We ran DFT-PBE on BiScO<sub>3</sub> (R3c) (remark: doubtful) and found that its hole mass (harmonic mean over directions) is 2.314 m_e.
We ran DFT-PBEsol on RbKZn<sub>2</sub>F<sub>6</sub> (P4/mmm) (remark: doubtful) and found that its hole mass (harmonic mean over directions) is 1.147 m_e.
When WMo<sub>3</sub>S<sub>6</sub>Se<sub>2</sub> (P-6m2) (uniaxially strained by +0.75% along [11-20]) is calculated with GFN1-xTB (tight binding), the hole mass (harmonic mean over directions) is 1.170 m_e, the energy relative to the unstrained cell is 0.464 meV/atom and the uniaxial stress, positive in tension is 1.079 GPa.
When Zr6TiGeO16 (C2) (-3.6% biaxial strain in the (001) plane) is calculated with DFT-PBE, the hole mass (harmonic mean over directions) is 2.022 m_e, the energy relative to the unstrained cell is 20.74 meV/atom and the mean in-plane stress, positive in tension is -8.731 GPa.
We ran DFT-PBE on Na<sub>5</sub>LiS<sub>6</sub> (Amm2) and found that its hole mass (harmonic mean over directions) is 0.992 m_e.
When LiC (Immm) (+2% equibiaxial strain in (010)) is calculated with DFT-PBE, the hole mass (harmonic mean over directions) is 1.832 m_e, the energy relative to the unstrained cell is 2.527 meV/atom and the mean in-plane stress, positive in tension is 1.714 GPa.
When SrZnPF (P4/nmm) is calculated with DFT-PBE, the hole mass (harmonic mean over directions) is 0.442 m_e.
When AlB3N2P2 (Cm) is calculated with rev-vdW-DF2, the hole mass (harmonic mean over directions) is 0.451 m_e.
When Si<sub>2</sub>CGe (I-42d) (-1% equibiaxial strain in (001)) is calculated with GLLB-SC (remark: doubtful), the hole mass (harmonic mean over directions) is 0.634 m_e.
We ran DFT-PBEsol on Ruddlesden-Popper Sr2SnO4 (I4/mmm) (+2.4% biaxial strain in the (100) plane) and found that its hole mass (harmonic mean over directions) is 1.345 m_e and its mean in-plane stress, positive in tension is 5.955 GPa.
We ran PBE+D3(BJ) on Sn<sub>5</sub>ZnO<sub>6</sub> (Pmm2) and found that its hole mass (harmonic mean over directions) is 1.067 m_e.
We ran DFT-PBEsol on HfTi3O8 (C222) (at 12 GPa) (remark: doubtful) and found that its hole mass (harmonic mean over directions) is 1.894 m_e.
When w-BN (P6<sub>3</sub>mc) is calculated with DFT-r2SCAN, the hole mass (harmonic mean over directions) is 0.663 m_e.
We ran DFT (LDA) on In<sub>2</sub>GaAlS<sub>6</sub> (P-6m2) (remark: doubtful: the gap is so narrow that the bands may be inverted) and found that its hole mass (harmonic mean over directions) is 0.780 m_e.
We ran DFT (LDA) on Pb<sub>3</sub>HfZr<sub>2</sub>O<sub>9</sub> (P3m1) (+3% equibiaxial strain in (0001)) (remark: doubtful) and found that its hole mass (harmonic mean over directions) is 1.781 m_e.
When PbSrTi2O6 (P4mm) is calculated with PW91, the hole mass (harmonic mean over directions) is 1.516 m_e.
We ran DFT-r2SCAN on GeSi<sub>2</sub> (C2/m) and found that its hole mass (harmonic mean over directions) is 0.203 m_e.
When CuAu-ordered GaAlAs2 (P-4m2) is calculated with DFT-PBEsol, the hole mass (harmonic mean over directions) is 0.156 m_e, the shear modulus (Hill average) is 41.16 GPa, the Young's modulus (Hill average) is 103.5 GPa, the Poisson's ratio (Hill average) is 0.257 and the Vickers hardness (empirical estimate) is 6.215 GPa.
We ran DFT-r2SCAN on KNbSe<sub>3</sub> (R3m) and found that its hole mass (harmonic mean over directions) is 0.517 m_e.
We ran mBJ on Mg<sub>2</sub>ZnO<sub>3</sub> (P-6m2) and found that its hole mass (harmonic mean over directions) is 2.696 m_e.
We ran DFT-PBE on LaOH (Fddd) (at 3 GPa) (remark: doubtful) and found that its hole mass (harmonic mean over directions) is 1.147 m_e.
When thortveitite-type In<sub>2</sub>Si<sub>2</sub>O<sub>7</sub> (uniaxially strained by -2.4% along [100]) is calculated with DFT-PBEsol (remark: doubtful), the hole mass (harmonic mean over directions) is 2.032 m_e.
When delafossite AgTaN<sub>2</sub> is calculated with DFT-r2SCAN, the hole mass (harmonic mean over directions) is 0.346 m_e.
We ran DFT-PBEsol on a nanosheet of Ga<sub>4</sub>Se<sub>3</sub>S (remark: doubtful) and found that its hole mass (harmonic mean over directions) is 3.415 m_e.
We ran mBJ on Y<sub>3</sub>Sc<sub>4</sub>N<sub>7</sub> (C2/m) and found that its hole mass (harmonic mean over directions) is 0.405 m_e.
When fluorite TiO<sub>2</sub> (Fm-3m) is calculated with SCAN, the hole mass (harmonic mean over directions) is 0.568 m_e. As measured, TiO2 (anatase, I41/amd) has a hole mass of 0.8 m_e.
When BaSr<sub>2</sub>Hf<sub>3</sub>O<sub>9</sub> (P-3m1) (in the unit cell of BaSr<sub>2</sub>Ti<sub>3</sub>O<sub>9</sub>) is calculated with DFT-r2SCAN (remark: doubtful), the hole mass (harmonic mean over directions) is 1.136 m_e.
We ran r2SCAN+D3(BJ) on spinel Y2CdS4 (Fd-3m) (+0.5% biaxial strain in the (001) plane) and found that its hole mass (harmonic mean over directions) is 0.659 m_e.
We ran DFT-r2SCAN on LaScO<sub>3</sub> (C2/m) (-1.5% (100) biaxial strain, out-of-plane dimension fixed) and found that its hole mass (harmonic mean over directions) is 1.671 m_e, its energy relative to the unstrained cell is 7.219 meV/atom and its mean in-plane stress, positive in tension is -4.565 GPa.
When Al<sub>2</sub>PAs (R3m) is calculated with PBE+D3(BJ), the hole mass (harmonic mean over directions) is 0.275 m_e.
We ran DFT-PBEsol on CdSnO<sub>3</sub> (C2/m) (-3.6% (001) biaxial strain, out-of-plane dimension fixed) (remark: doubtful) and found that its hole mass (harmonic mean over directions) is 3.362 m_e and its energy relative to the unstrained cell is 31.56 meV/atom.
We ran WC on Sc<sub>2</sub>InAlN<sub>4</sub> (P2/m) (-3% equibiaxial strain in (010)) (remark: doubtful) and found that its hole mass (harmonic mean over directions) is 0.664 m_e.